First-principles data

Within LAK with a full core hole on r²SCAN geometries, an O atom (neighbours Zn at 2.13 Å (which has 4 O), In at 2.16 Å (5 O), In at 2.16 Å (4 O), In at 2.28 Å (5 O); 2.83 Å from the defect) at an O vacancy (charge +2; the missing O was bonded to 3 In; nearest metals In at 2.2 Å, In at 2.3 Å, In at 2.4 Å, Zn at 2.8 Å and Ga at 3.4 Å) in InGaZnO4 quenched into the amorphous state at 3 K ps⁻¹ (1 eV broadening, energy scale calibrated to ZnO's measured peak) (remark: not checked against measurements; a learned potential made the glass; includes a lasting rearrangement of the glass) is found to have an O K-edge absorption cross section at the 1st of 2 peaks of 1.06 Mb and an oxygen K-edge photoabsorption cross section at peak 2 of 2 of 0.89 Mb.

Within LAK with a full core hole on r²SCAN geometries, an O atom (neighbours Zn at 2.04 Å (which has 4 O), In at 2.12 Å (5 O), In at 2.16 Å (6 O), In at 2.25 Å (6 O)) in amorphous InZnO_x (In/Zn = 1/2) (defect-free, quenched sample 1, 1 eV broadening, energy scale calibrated to ZnO's measured peak) (remark: not checked against measurements; a learned potential made the glass) is found to have an O K-edge absorption cross section at the 1st of 2 peaks of 0.91 Mb and an oxygen K-edge photoabsorption cross section at peak 2 of 2 of 0.96 Mb.

Within r²SCAN with a full core hole, an O atom (neighbours In at 2.07 Å (which has 5 O), In at 2.09 Å (5 O), In at 2.12 Å (5 O)) in amorphous InZnO_x (In/Zn = 5/1) (defect-free, quenched sample 7, 1 eV broadening, energy scale calibrated to ZnO's measured peak) (remark: not checked against measurements; a learned potential made the glass) is found to have an O K-edge absorption cross section at the 1st of 3 peaks of 0.75 Mb, an oxygen K-edge photoabsorption cross section at peak 2 of 3 of 0.85 Mb and a photoabsorption cross-section σ at the 3rd of 3 O K-edge peaks of 0.95 Mb.

An O atom (neighbours In at 2.08 Å (which has 5 O), Ga at 2.11 Å (5 O), In at 2.14 Å (5 O), Zn at 2.14 Å (4 O); 2.79 Å from the defect) at an O vacancy (charge +2; the missing O was bonded to 1 In, 1 Ga and 1 Zn; nearest metals Zn at 2.3 Å, In at 2.4 Å, Ga at 2.6 Å, In at 3.0 Å and In at 3.2 Å) in In-Ga-Zn oxide (amorphous, 2:3:1 metal atomic ratio) (1 eV broadening, energy scale calibrated to ZnO's measured peak) was studied in LAK with a full core hole on r²SCAN geometries (remark: not checked against measurements; a learned potential made the glass; includes a lasting rearrangement of the glass), where its O K-edge absorption cross section at the 1st of 3 peaks equals 0.72 Mb, its oxygen K-edge photoabsorption cross section at peak 2 of 3 equals 0.72 Mb and its photoabsorption cross-section σ at the 3rd of 3 O K-edge peaks equals 0.93 Mb.

The mean spectrum of 8 random O atoms in In-Ga-Zn oxide (amorphous, 3:2:1 metal atomic ratio) (defect-free, quenched sample 5, 1 eV broadening, energy scale calibrated to ZnO's measured peak) was studied in r²SCAN with half a core hole (remark: not checked against measurements; a learned potential made the glass), where its O K-edge absorption cross section at the 1st of 3 peaks equals 0.91 Mb, its oxygen K-edge photoabsorption cross section at peak 2 of 3 equals 0.97 Mb and its photoabsorption cross-section σ at the 3rd of 3 O K-edge peaks equals 0.92 Mb.

An O atom (neighbours In at 2.10 Å (which has 6 O), Zn at 2.11 Å (4 O), In at 2.12 Å (5 O), In at 2.23 Å (6 O)) in In-Ga-Zn oxide (amorphous, 3:1:1 metal atomic ratio) (defect-free, quenched sample 8, 1 eV broadening, energy scale calibrated to ZnO's measured peak) was studied in LAK with a full core hole on r²SCAN geometries (remark: not checked against measurements; a learned potential made the glass), where its O K-edge absorption cross section at the 1st of 3 peaks equals 1.16 Mb, its oxygen K-edge photoabsorption cross section at peak 2 of 3 equals 0.76 Mb and its photoabsorption cross-section σ at the 3rd of 3 O K-edge peaks equals 0.81 Mb.

An O atom (neighbours Ga at 1.88 Å (which has 4 O), Zn at 2.01 Å (4 O), Zn at 2.06 Å (4 O), Zn at 2.17 Å (4 O)) in amorphous GaZnO_x (Ga/Zn = 1/5) (defect-free, quenched sample 1, 1 eV broadening, energy scale calibrated to ZnO's measured peak) was studied in r²SCAN with half a core hole (remark: not checked against measurements; a learned potential made the glass), where its O K-edge absorption cross section at the 1st of 2 peaks equals 1.20 Mb and its oxygen K-edge photoabsorption cross section at peak 2 of 2 equals 0.38 Mb.

Within LAK with a full core hole on r²SCAN geometries, an O atom (neighbours Ga at 1.94 Å (which has 4 O), Zn at 1.98 Å (4 O), Ga at 1.99 Å (6 O); 2.19 Å from the defect) at an O vacancy (charge 0; the missing O was bonded to 3 Ga; nearest metals Ga at 1.6 Å, Ga at 2.5 Å, Zn at 2.6 Å, Ga at 2.6 Å and Ga at 3.3 Å) in In-Ga-Zn oxide (amorphous, 1:3:2 metal atomic ratio) (1 eV broadening, energy scale calibrated to ZnO's measured peak) (remark: not checked against measurements; a learned potential made the glass) is found to have an O K-edge absorption cross section at the 1st of 3 peaks of 1.12 Mb, an oxygen K-edge photoabsorption cross section at peak 2 of 3 of 0.74 Mb and a photoabsorption cross-section σ at the 3rd of 3 O K-edge peaks of 0.75 Mb.

Within r²SCAN with a full core hole, an O atom (neighbours Zn at 1.90 Å (which has 4 O), Zn at 1.92 Å (4 O), Zn at 1.93 Å (4 O)) in amorphous GaZnO_x (Ga/Zn = 1/2) (defect-free, quenched sample 7, 1 eV broadening, energy scale calibrated to ZnO's measured peak) (remark: not checked against measurements; a learned potential made the glass) is found to have an O K-edge absorption cross section at the 1st of 4 peaks of 0.81 Mb, an oxygen K-edge photoabsorption cross section at peak 2 of 4 of 0.76 Mb, a photoabsorption cross-section σ at the 3rd of 4 O K-edge peaks of 0.88 Mb and a peak absorption cross section σ_peak at the oxygen K edge (4th peak out of 4) of 0.64 Mb.

An O atom (neighbours Ga at 1.85 Å (which has 4 O), Ga at 1.88 Å (5 O), Ga at 1.93 Å (4 O); 2.61 Å from the defect) at an O vacancy (charge 0; the missing O was bonded to 2 Ga and 1 Zn; nearest metals Ga at 1.4 Å, Zn at 1.7 Å, Ga at 1.8 Å, Zn at 3.3 Å and Ga at 3.5 Å) in amorphous GaZnO_x (Ga/Zn = 2/1) (1 eV broadening, energy scale calibrated to ZnO's measured peak) was studied in r²SCAN with half a core hole (remark: not checked against measurements; a learned potential made the glass), where its O K-edge absorption cross section at the 1st of 4 peaks equals 0.92 Mb, its oxygen K-edge photoabsorption cross section at peak 2 of 4 equals 0.91 Mb, its photoabsorption cross-section σ at the 3rd of 4 O K-edge peaks equals 0.83 Mb and its peak absorption cross section σ_peak at the oxygen K edge (4th peak out of 4) equals 0.95 Mb.

Within r²SCAN with a full core hole, the mean spectrum of 8 random O atoms in In-Ga-Zn oxide (amorphous, 1:4:1 metal atomic ratio) (defect-free, quenched sample 6, 1 eV broadening, energy scale calibrated to ZnO's measured peak) (remark: not checked against measurements; a learned potential made the glass) is found to have a height of the only peak in the O K-edge absorption cross-section of 0.98 Mb.

Within LAK with a full core hole on r²SCAN geometries, an O atom (neighbours In at 2.12 Å (which has 6 O), In at 2.15 Å (3 O), In at 2.19 Å (6 O); 3.67 Å from the defect) at an O vacancy (charge 0; the missing O was bonded to 4 In; nearest metals In at 1.8 Å, In at 2.1 Å, In at 2.3 Å, In at 2.7 Å and Ga at 3.7 Å) in amorphous InGaO_x (In/Ga = 2/1) (1 eV broadening, energy scale calibrated to ZnO's measured peak) (remark: not checked against measurements; a learned potential made the glass) is found to have an O K-edge absorption cross section at the 1st of 3 peaks of 0.90 Mb, an oxygen K-edge photoabsorption cross section at peak 2 of 3 of 0.71 Mb and a photoabsorption cross-section σ at the 3rd of 3 O K-edge peaks of 0.42 Mb.

Within LAK with a full core hole on r²SCAN geometries, an O atom (of a hydroxyl; neighbours Ga at 1.87 Å (which has 4 O), Zn at 2.00 Å (4 O); H at 0.966 Å; 0.97 Å from the defect) at interstitial H (charge +1; as a hydroxyl; nearest metals Ga at 2.4 Å, Zn at 2.6 Å, Ga at 3.2 Å, Zn at 3.4 Å and Zn at 3.6 Å) in amorphous GaZnO_x (Ga/Zn = 1/1) (1 eV broadening, energy scale calibrated to ZnO's measured peak) (remark: not checked against measurements; a learned potential made the glass; includes a lasting rearrangement of the glass) is found to have a height of the only peak in the O K-edge absorption cross-section of 1.48 Mb.

An O atom (of a hydroxyl; neighbours Ga at 1.83 Å (which has 4 O), Ga at 1.94 Å (4 O); H at 1.006 Å; 1.01 Å from the defect) at interstitial H (charge +1; as a hydroxyl; nearest metals Ga at 2.3 Å, Ga at 2.4 Å, Ga at 2.4 Å, Ga at 2.5 Å and Ga at 2.9 Å) in amorphous Ga2O3 (a-Ga2O3) (1 eV broadening, energy scale calibrated to ZnO's measured peak) was studied in LAK with a full core hole on r²SCAN geometries (remark: not checked against measurements; a learned potential made the glass), where its height of the only peak in the O K-edge absorption cross-section equals 1.78 Mb.

Within LAK with a full core hole on r²SCAN geometries, an O atom (neighbours In at 2.05 Å (which has 4 O), In at 2.16 Å (5 O), In at 2.31 Å (6 O), In at 2.35 Å (6 O); 2.18 Å from the defect) at an O vacancy (charge +2; the missing O was bonded to 3 In and 1 Ga; nearest metals In at 2.4 Å, In at 2.4 Å, Ga at 2.5 Å, In at 2.6 Å and Ga at 3.1 Å) in amorphous InGaO_x (In/Ga = 1/1) (1 eV broadening, energy scale calibrated to ZnO's measured peak) (remark: not checked against measurements; a learned potential made the glass; includes a lasting rearrangement of the glass) is found to have an O K-edge absorption cross section at the 1st of 3 peaks of 1.21 Mb, an oxygen K-edge photoabsorption cross section at peak 2 of 3 of 0.55 Mb and a photoabsorption cross-section σ at the 3rd of 3 O K-edge peaks of 0.52 Mb.

Within r²SCAN with a full core hole, an O atom (neighbours Ga at 1.87 Å (which has 4 O), Ga at 1.88 Å (4 O), Zn at 1.93 Å (4 O); 2.53 Å from the defect) at an O vacancy (charge 0; the missing O was bonded to 2 Ga and 1 Zn; nearest metals Ga at 1.6 Å, Ga at 1.6 Å, Zn at 2.3 Å, Ga at 2.9 Å and Ga at 3.2 Å) in amorphous GaZnO_x (Ga/Zn = 5/1) (1 eV broadening, energy scale calibrated to ZnO's measured peak) (remark: not checked against measurements; a learned potential made the glass) is found to have an O K-edge absorption cross section at the 1st of 3 peaks of 1.26 Mb, an oxygen K-edge photoabsorption cross section at peak 2 of 3 of 0.95 Mb and a photoabsorption cross-section σ at the 3rd of 3 O K-edge peaks of 0.41 Mb.